First-principles data

We ran r2SCAN+rVV10 on a surface Al atom (bonded to 6 Al, and to Cl of the adsorbate; 0.6 Å above the adsorbate-free surface's top heavy atom; one of 2 alike) beside the adsorbed product of the step MoCl4* → MoCl3* + Cl* (earlier: MoCl5 dissociates at its bond to Cl) on uncovered (111) face of aluminum (at a coverage of 0.91/nm²) (remark: the product may have lower forms) and found that its shortest Al–Al bond is 2.64 Å, its longest Al-Al bond distance is 2.87 Å and its d(Al–Cl_ads) is 2.34 Å.